DFT results

| Compound | Symmetry | Case | Theory | Remark | E_surf [J m-2] | expt. |
|---|---|---|---|---|---|---|
| Co2NiSi6(100) surface | Immm, orthorhombic | film thickness 7.6 Å | SevenNet-0 (machine-learned potential) | - | 1.03 | - |
| NbW2 | Fmmm | (010) surface, 6.8 Å film | MACE-MPA-0 (machine-learned potential) | - | 2.92 | - |
| PtIr(11-20) surface | R-3m, rhombohedral | film thickness 9.6 Å | PET-OMAD-S (machine-learned potential) | - | 2.62 | - |
| PtGe2(001) surface | Pnnm, orthorhombic | film thickness 4.4 Å | PBEsol | - | 1.19 | - |
| ordered Ga0.8Al0.2P(100) surface | Imm2, orthorhombic | film thickness 3.9 Å | revPBE | doubtful: it includes the strain energy of another functional's geometry | 0.52 | - |
| HfNi2GaAs(100) surface | I4mm, tetragonal | film thickness 3.8 Å | PBE | - | 1.26 | - |
| MgPtO2(11-20) surface | R-3m, rhombohedral | film thickness 8.9 Å | WC | doubtful: it includes the strain energy of another functional's geometry | 1.18 | - |
| krutaite (CuSe2) | - | (001) surface, film thickness 12.1 Å | PBE | doubtful: it includes the strain energy of another functional's geometry | 0.07 | - |
| BaSb2 | C2/m | (010) surface, 5.1 Å film | PBE | - | 0.25 | - |
| hcp Cu | P63/mmc | (0001) surface, 16.6 Å film | PBE | doubtful: it includes the strain energy of another functional's geometry | 1.25 | Cu (Fm-3m): mean surface energy = 1.67 J/m² |
| Co2FeSi(110) surface | Fm-3m, cubic | film thickness 7.9 Å | PBE | - | 1.90 | - |
| LaY | P3m1 | (11-20) surface, 5.5 Å film | vdW-DF2 | doubtful: it includes the strain energy of another functional's geometry | 0.96 | - |